When CdFe2O4 (cadmium iron oxide) (I4_1/amd) is calculated with MACE-MPA-0 (machine-learned potential) (remark: doubtful), the Voigt–Reuss–Hill shear modulus is 54.88 GPa, the polycrystalline Young's modulus (Hill) is 146.5 GPa, the ν_VRH is 0.335, the longitudinal sound velocity v_l (polycrystalline) is 6.336 km s⁻¹, the polycrystalline shear wave velocity is 3.156 km s⁻¹ and the Debye temperature Θ_D from the average sound velocity is 455.4 K.
When Li5CrNi4O10 (R-3m) is calculated with PBE+U, the net spin moment is 0.35 μB per atom.
We ran PBE+U on Cd8Eu2Sn3Sr (Pnnm) and found that its a is 11.02 Å, its lattice parameter b is 14.29 Å and its c is 4.859 Å.
We ran GGA-PBE on Ga3P2Sb (I-4m2) and found that its bulk modulus is 65 GPa.